Simulation summary

According to r2SCAN meta-GGA, Mg3PtAu2Al3 (P-62m) has a ρ of 7.82 g/cc, an atomization energy per atom of 3.81 eV per atom and a DOS(EF) of 0.40 per eV per atom.
According to r2SCAN meta-GGA, MoNiSi (Imma) has a ρ of 8.32 g/cc, a decomposition energy (negative if stable) of 23 meV/atom, an atomization energy per atom of 5.47 eV per atom and a DOS(EF) of 0.61 per eV per atom.
At the r²SCAN+rVV10 level, BiIrSe (Pca2_1) shows a ρ of 12.62 g/cc, a decomposition energy (negative if stable) of 13 meV/atom and an atomization energy per atom of 4.60 eV per atom. In experiments on BiIrSe (pyrite type, P213), the density is 12.82 g/cm³ (298 K, ordered, X-ray density).
At the r²SCAN+rVV10 level, KAuI3 (P21/c) (no spin) shows a ρ of 5.42 g/cc and an atomization energy per atom of 2.55 eV per atom.
According to r²SCAN+U, MgNiFe4O8 (C2/m) has a ρ of 4.93 g/cc and a decomposition energy (negative if stable) of -1 meV/atom.
According to r2SCAN meta-GGA, ordered Hg0.25Zn0.75 (R-3m) has a ρ of 9.65 g/cc, an atomization energy per atom of 1.09 eV per atom and a DOS(EF) of 0.286 per eV per atom.
At the GGA-PBE level, Lu4Ta2O11 (C2) shows a ρ of 9.88 g/cc and an atomization energy per atom of 7.21 eV per atom.
According to r²SCAN+rVV10, Ba2AgAlS4 (P-1) has a ρ of 4.40 g/cc, a decomposition energy (negative if stable) of 51 meV/atom and an atomization energy per atom of 4.64 eV per atom.
According to r2SCAN meta-GGA, LuCu3Se3 (R-3) has a ρ of 7.43 g/cc, a decomposition energy (negative if stable) of 29 meV/atom and an atomization energy per atom of 4.19 eV per atom. Experimentally, LuCu3Se3 (trigonal, Cu2Gd2/3Se2 type) has a density of 7.33 g/cm³ (X-ray).
At the r²SCAN+rVV10 level, CdTe (P4/nmm) (no spin) shows a ρ of 6.41 g/cc and an atomization energy per atom of 2.32 eV per atom. In the lab, CdTe (F-43m) shows a cohesive energy of 94.6 kcal/mol, or 2.05 eV per atom (atomization energy per formula unit). In the lab, CdTe (zinc blende, F-43m) shows a density of 5.8 g/cm³.
According to r2SCAN meta-GGA, Cu3Fe4ThO12 (Im-3) has a ρ of 6.92 g/cc, a decomposition energy (negative if stable) of 24 meV/atom, an atomization energy per atom of 5.20 eV per atom and a DOS(EF) of 0.15 per eV per atom.
At the GGA-PBE level, Zr3Ru (Pm-3n) shows a ρ of 7.81 g/cc, a decomposition energy (negative if stable) of 177 meV/atom, an atomization energy per atom of 6.49 eV per atom and a DOS(EF) of 1.53 per eV per atom.
At the GGA-PBE level, HfMoO5 (C2/c) shows a ρ of 4.76 g/cc, a decomposition energy (negative if stable) of 75 meV/atom and an atomization energy per atom of 6.61 eV per atom.
According to r2SCAN meta-GGA, Li2Si2O5 (Ccc2) has a ρ of 2.46 g/cc, a decomposition energy (negative if stable) of -2 meV/atom and an atomization energy per atom of 5.80 eV per atom. When it is measured, the density is 2.454 g/cm³ (orthorhombic).
According to r²SCAN+D4, (H3O)SiH3F2 (P1) has a ρ of 1.40 g/cc and a decomposition energy (negative if stable) of 237 meV/atom.
At the r²SCAN+U level, Y2CuCoO6 (P2_1/c) shows a ρ of 6.08 g/cc and a decomposition energy (negative if stable) of 31 meV/atom.